First-principles data

With PBE+D4, we obtain for Zn₅MgO₆ (P31m) a calculated lowest direct band-gap energy E_dir of 1.072 eV.
Calculations on Pb2CdI6 (P3m1) with PBE+D3(BJ) yield a volume of 39.4 Å^3/atom.